Simulation summary

r2SCAN meta-GGA predicts that a sheet of WSeTe (two layers, turned 180°, Te over W) (remark: doubtful) has a conduction band minimum below the vacuum level of 4.60 eV.

DFT-LDA predicts that SnCl<sub>4</sub> (P2/c) (remark: doubtful: it includes the strain energy of another functional's geometry) has a formation energy per atom of -1.10 eV atom⁻¹.